Computed values

DFT (PBEsol) gives the (335) surface of titanium nitride in Fm-3m (N-terminated (111) vicinal, no reconstruction, 2nd-lowest-energy step termination at mid-range μ in PBEsol, lowest CN = 3 (Ti), N step excess of −1.3 atoms per period over bulk and terrace contributions) (remark: not checked against measurements) a surface energy σ (chemical potentials midway between the pure elements' limits) of 3.28 J m-2.
transition-state theory on optB88-vdW//r2SCAN+rVV10 gives butanal adsorbed on bare C54-TiSi2(001) (1.57 nm² cell, gas at 10 Pa) (remark: not checked against measurements; the adsorbed molecule has a nearly broken bond; the slab has a lower form) a common logarithm of the fraction of sites occupied by the intact molecule at equilibrium at 250 °C, disregarding reactions of 0.0.
rev-vdW-DF2 predicts that the reaction N(CH3)2* → CH3NCH2* + H* on Al/Rh-terminated RhAl(110) (remark: this method missed its lab check) has an energy barrier for the surface reaction from the adsorbed initial state of 0.59 eV.
DFT (r2SCAN) gives interstitial H in amorphous In-Ga-Zn oxide (In:Ga:Zn = 10:1:1) (177-atom sample no. 6, Fermi level at the conduction band minimum, against ½H2) (remark: a learned potential made the glass; not checked against measurements; the trap may ionise in a larger cell; includes a lasting rearrangement of the glass) a formation energy of a hydroxyl with two nearby trapped electrons at the most stable site in charge state -1 of 1.23 eV.
r2SCAN+rVV10 gives orthorhombic Pca2_1 ZrO$_2$ with La and Si on 12.5% and 6.25% of the cation sites and compensating V_O on 3.12% of the O sites (0 GPa, Zr$_{26}$La$_4$Si$_2$O$_{62}$ quasirandom supercell, single configuration) (remark: the polar phase is strongly distorted) a mean Born dynamical charge of La of 4.27 e, a mean Born dynamical charge of Zr of 5.30 e, a mean Born dynamical charge of Si of 3.63 e and a mean Born dynamical charge of O of -2.62 e.
ωB97X-D3(BJ) predicts that gaseous Cu(CO)⁺ (singlet, cation of: carbonylcopper) has a q$_{Hirshfeld}$(Cu) of 0.78 e and a Hirshfeld fragment charge of CO of 0.22 e.
DFT (PBEsol) gives an individual Cu ad-atom on Cu(111) whose topmost layer has one in four atoms replaced by Ir (remark: not checked against measurements; the added element's arrangement is assumed) a hopping diffusion barrier E$_{hop}$ along the lowest-barrier direction of 0.293 eV.
scalar-relativistic r2SCAN predicts that a two-atom system of uncharged Sr and Hf in free space (Φ = V/V$_C$, with V$_C$ the bare-nucleus Coulomb repulsion, lowest electronic state found) (remark: not checked against measurements) has a screening function at r = 0.35 Å of 0.0824, a screening function at r = 0.4 Å of 0.0645, a screening function at r = 0.45 Å of 0.0511, a screening function at r = 0.5 Å of 0.0406, a screening function at r = 0.6 Å of 0.0255 and a screening function at r = 0.7 Å of 0.0167.
harmonic transition-state theory on rev-vdW-DF2 predicts that the reaction RuH2(PF3)4* + H* → RuH(PF3)4* + H2* on Ru(0001) (remark: this method missed its lab check on barriers; an adsorbed state has a lower form, perhaps behind a barrier; only an estimate, as no saddle converged) has a log10 k$_{fwd}$ (s⁻¹ per site, unit coverages) at 200 °C of 13.0, a log10 k$_{fwd}$ (s⁻¹ per site, unit coverages) at 300 °C of 13.1 and a log10 k$_{fwd}$ (s⁻¹ per site, unit coverages) at 400 °C of 13.1.
r2SCAN+rVV10 gives the reaction B-N + H2 → B-H + H-N of one molecule with one B-N bond in sp²-bonded amorphous phase of BN (representative scissile bond of 1.46 Å, attacked B center 3-fold coordinated by N, departing N 3-fold by B, angled 119° and 129° from that bond) (remark: this method missed its lab check on reaction energies; the glass is a bond-switching model; the attacked bond doesn't fully break) a reaction energy ΔE referenced to the isolated molecule and the bare glass, negative if favorable of 0.78 eV.
PBEsol ΔSCF on r2SCAN geometries predicts that C on N's site next to interstitial H in wurtzite AlN in P63mc (charge 0, atom: C with 1 H at 1.09 Å and 4 Al at 1.94 to 1.99 Å, part of the defect) (remark: such values missed their lab check) has a ΔE$_B$(C 1s) relative to C_N (q = -1) of 2.17 eV.
RPBE//rev-vdW-DF2 gives Ni(CO) adsorbed at the Ni-terminated (100) face of δ-Ni$_2$Si, with axes b < a < c (remark: the same calculation in rev-vdW-DF2 missed its lab check) an E$_f$ (vs. Ni(s), CH$_4$(g), H$_2$O(g), H$_2$(g)) of 1.11 eV.